Calculated properties

Task: estimate the PET-OMat-S (machine-learned potential) result for PSb$_2$Sc$_4$Se (space group No. 123) (constrained to the Sc$_4$As$_2$PSe lattice).
Answer: bulk elastic modulus 116 GPa

Task: estimate the r2SCAN result for Al$_2$MgPd$_5$ (space group No. 139).
Answer: bulk elastic modulus 149 GPa

Task: estimate the PET-OMat-S (machine-learned potential) result for CuRhSn$_3$ (space group No. 107).
Answer: bulk elastic modulus 65 GPa

Task: estimate the BEEF-vdW result for AsBi$_3$Ga$_3$In (space group No. 38).
Answer: bulk elastic modulus 34 GPa

Task: estimate the r2SCAN result for Ge$_2$Nb$_2$TaV (space group No. 71) (constrained to the Zr$_2$TaVGe$_2$ lattice).
Answer: bulk elastic modulus 127 GPa

Task: estimate the r2SCAN result for HfNb$_2$Ru$_6$Ta$_3$ (space group No. 99).
Answer: bulk elastic modulus 240 GPa

Q: What does EAM (force field) give for FeNi6 (space group R-3m)?
A: The bulk elastic modulus is 169 GPa.

Q: What does PBEsol give for TlScF6 (space group R-3)?
A: The bulk elastic modulus is 11 GPa.

Task: estimate the PET-OMat-S (machine-learned potential) result for SrCoSn2Ge (space group I4mm).
Answer: bulk elastic modulus 63 GPa

Q: What does PBEsol give for AlIn$_3$P$_2$Sb$_2$ (space group No. 38)?
A: The bulk elastic modulus is 56 GPa.

Q: What does r2SCAN give for Ag$_8$Ga (space group No. 139) (constrained to the Ag$_8$Pb lattice)?
A: The bulk elastic modulus is 64 GPa.

Q: What does SevenNet-0+D3(BJ) (machine-learned potential) give for Br$_2$Ca$_3$ClP (space group No. 123)?
A: The bulk elastic modulus is 46 GPa.

Q: What does PET-OMAD-S (machine-learned potential) give for AsCa$_2$SbZn (space group No. 36)?
A: The bulk elastic modulus is 45 GPa.

Q: What does rVV10 give for CSe$_2$ (space group No. 205)?
A: The bulk elastic modulus is 10 GPa.

Task: estimate the PET-MAD-S 1.6 (machine-learned potential) result for BiSb (space group No. 160).
Answer: bulk elastic modulus 31 GPa

Task: estimate the r2SCAN result for AuCu3-type Ir$_3$U.
Answer: bulk elastic modulus 289 GPa

Task: estimate the SevenNet-0 (machine-learned potential) result for Au$_3$PdSn$_6$ (space group No. 156).
Answer: bulk elastic modulus 64 GPa

Q: What does MACE-MPA-0 (machine-learned potential) give for CHf$_4$N$_2$ (space group No. 1) (ordered P1 structure with 75% unlike-atom pairs)?
A: The bulk elastic modulus is 240 GPa.

Q: What does MACE-MPA-0 (machine-learned potential) give for Al$_2$CIr$_2$Ni$_4$ (space group No. 123)?
A: The bulk elastic modulus is 215 GPa.

Q: What does MACE-MPA-0 (machine-learned potential) give for Na$_2$O$_4$Pt$_3$ (space group No. 71)?
A: The bulk elastic modulus is 102 GPa.

Q: What does PET-MAD-S 1.6 (machine-learned potential) give for TaNb2Mo3 (space group P2/m)?
A: The bulk elastic modulus is 152 GPa.

Q: What does MACE-MPA-0 (machine-learned potential) give for AlRhTa$_4$ (space group No. 97)?
A: The bulk elastic modulus is 229 GPa.

Task: estimate the PBEsol result for Ba$_2$BrSb (space group No. 166) (constrained to the Ba$_2$BiBr lattice).
Answer: bulk elastic modulus 21 GPa

Q: What does SevenNet-l3i5 (machine-learned potential) give for Al$_2$N$_2$OSZn$_2$ (space group No. 6)?
A: The bulk elastic modulus is 113 GPa.

Q: What does PBEsol give for Al$_3$Mg$_2$Rh (space group No. 166) (pressurized to 10 GPa)?
A: The bulk elastic modulus is 138 GPa.

Q: What does CHGNet 0.3.0 (machine-learned potential) give for Cr$_2$O$_5$Pb (space group No. 11) (remark: not the ground state)?
A: The bulk elastic modulus is 37 GPa.

Task: estimate the PET-MAD-S 1.6 (machine-learned potential) result for N$_5$Sb$_3$ (space group No. 15).
Answer: bulk elastic modulus 66 GPa

Q: What does PBEsol give for ordered Si$_{0.5}$Ge$_{0.5}$O$_2$ (space group No. 82)?
A: The bulk elastic modulus is 27 GPa.

Task: estimate the MACE-MPA-0 (machine-learned potential) result for CdCu$_4$Ni (space group No. 123) (remark: doubtful: it relaxed to a cell whose proportions differ from the given one's by over 8%).
Answer: bulk elastic modulus 116 GPa

Q: What does PET-OMat-S (machine-learned potential) give for Ru$_3$Ta (space group No. 221)?
A: The bulk elastic modulus is 257 GPa.

Q: What does PET-MAD-S 1.6 (machine-learned potential) give for ordered Sn$_{0.25}$Ge$_{0.125}$Si$_{0.625}$ (space group No. 1)?
A: The bulk elastic modulus is 70 GPa.

Q: What does r2SCAN give for GaB2NP2 (space group P3m1)?
A: The bulk elastic modulus is 170 GPa.